trigonal Mo2EuFrO8 (P-3m1) / r²SCAN+U / electron density-of-states effective mass 6.1 mₑ / electron effective density of states (Nc) at room temperature 3.8e+20 cm^-3 / CB1–CB2 separation within the CBM spin channel 3.32 eV / spin splitting between the conduction band edges 3.44 eV / effective mass of holes 23 mₑ / m_dh* 12 mₑ
tetragonal SrK2P4O12 (I-4) / r2SCAN / electron density-of-states effective mass 0.53 mₑ / electron effective density of states (Nc) at room temperature 9.8e+18 cm^-3 / ΔE to next CB 1.93 eV / effective mass of holes 22 mₑ / m_dh* 24 mₑ / effective density of states for holes at room temperature 3e+21 cm^-3
orthorhombic Co2Te3O10Se (Pnma) / r²SCAN+U / electron density-of-states effective mass 2.4 mₑ / electron effective density of states (Nc) at room temperature 9.6e+19 cm^-3 / CB1–CB2 separation within the CBM spin channel 0.02 eV / effective mass of holes 5.0 mₑ / m_dh* 3.7 mₑ / effective density of states for holes at room temperature 1.8e+20 cm^-3
cubic Ba2Ge (Fm-3m) / r2SCAN / electron density-of-states effective mass 2.1 mₑ / electron effective density of states (Nc) at room temperature 7.8e+19 cm^-3 / ΔE to next CB 1.10 eV / effective mass of holes 0.84 mₑ / m_dh* 2.5 mₑ / effective density of states for holes at room temperature 1e+20 cm^-3
tetragonal InNiTeO6 (P42nm) / r²SCAN+U / electron density-of-states effective mass 5.9 mₑ / electron effective density of states (Nc) at room temperature 3.6e+20 cm^-3 / CB1–CB2 separation within the CBM spin channel 0.00 eV / effective mass of holes 2.0 mₑ / m_dh* 1.9 mₑ / effective density of states for holes at room temperature 6.7e+19 cm^-3
elpasolite Cs2LiLaCl6 (Fm-3m) / r²SCAN+rVV10 / electron density-of-states effective mass 32 mₑ / electron effective density of states (Nc) at room temperature 4.6e+21 cm^-3 / ΔE to next CB 0.08 eV / effective mass of holes 2.3 mₑ / m_dh* 8.8 mₑ / effective density of states for holes at room temperature 6.6e+20 cm^-3
C12H10Cl3NO3S (P21/m) / r²SCAN+rVV10 / electron density-of-states effective mass 7.7 mₑ / electron effective density of states (Nc) at room temperature 5.3e+20 cm^-3 / ΔE to next CB 0.02 eV / effective mass of holes 4.1 mₑ / m_dh* 4.5 mₑ / effective density of states for holes at room temperature 2.4e+20 cm^-3
orthorhombic ScCuOS (P2221) / r2SCAN / electron density-of-states effective mass 1.5 mₑ / electron effective density of states (Nc) at room temperature 4.6e+19 cm^-3 / ΔE to next CB 0.10 eV / effective mass of holes 1.8 mₑ / m_dh* 3.7 mₑ / effective density of states for holes at room temperature 1.8e+20 cm^-3
AcOF (R-3m) / r2SCAN / electron density-of-states effective mass 0.39 mₑ / electron effective density of states (Nc) at room temperature 6.2e+18 cm^-3 / ΔE to next CB 1.81 eV / effective mass of holes 2.1 mₑ / m_dh* 6.6 mₑ / effective density of states for holes at room temperature 4.2e+20 cm^-3
CsNpPo2 (P63/mmc) / r²SCAN+rVV10 / electron density-of-states effective mass 0.92 mₑ / electron effective density of states (Nc) at room temperature 2.2e+19 cm^-3 / CB1–CB2 separation within the CBM spin channel 0.00 eV / effective mass of holes 0.70 mₑ / m_dh* 2.3 mₑ / effective density of states for holes at room temperature 8.5e+19 cm^-3
monoclinic V5Ca3O12 (C2/c) / r²SCAN+U / electron density-of-states effective mass 6.7 mₑ / electron effective density of states (Nc) at room temperature 4.3e+20 cm^-3 / CB1–CB2 separation within the CBM spin channel 0.00 eV / spin splitting between the conduction band edges 0.99 eV / effective mass of holes 9.3 mₑ / m_dh* 4.1 mₑ
orthorhombic Pt3ZnO6 (Cmmm) / r2SCAN / electron density-of-states effective mass 4.7 mₑ / electron effective density of states (Nc) at room temperature 2.5e+20 cm^-3 / ΔE to next CB 0.05 eV / effective mass of holes 0.79 mₑ / m_dh* 4.4 mₑ / effective density of states for holes at room temperature 2.3e+20 cm^-3
BaMn(SeO4)2 (R-3) / r²SCAN+U / electron density-of-states effective mass 0.33 mₑ / electron effective density of states (Nc) at room temperature 4.7e+18 cm^-3 / CB1–CB2 separation within the CBM spin channel 1.27 eV / spin splitting between the conduction band edges 0.23 eV / effective mass of holes 7.3 mₑ / m_dh* 7.6 mₑ
monoclinic C14H16N2OS (P21) / r²SCAN+rVV10 / electron density-of-states effective mass 14 mₑ / electron effective density of states (Nc) at room temperature 1.3e+21 cm^-3 / ΔE to next CB 0.00 eV / effective mass of holes 16 mₑ / m_dh* 11 mₑ / effective density of states for holes at room temperature 9.6e+20 cm^-3
orthorhombic BiBa2CsO5 (Immm) / r2SCAN / electron density-of-states effective mass 0.86 mₑ / electron effective density of states (Nc) at room temperature 2e+19 cm^-3 / ΔE to next CB 2.82 eV / effective mass of holes 3.1 mₑ / m_dh* 6.4 mₑ / effective density of states for holes at room temperature 4.1e+20 cm^-3
orthorhombic SbPSe3 (Pnma) / r²SCAN+rVV10 / electron density-of-states effective mass 0.39 mₑ / electron effective density of states (Nc) at room temperature 6.2e+18 cm^-3 / ΔE to next CB 0.00 eV / effective mass of holes 0.49 mₑ / m_dh* 0.84 mₑ / effective density of states for holes at room temperature 1.9e+19 cm^-3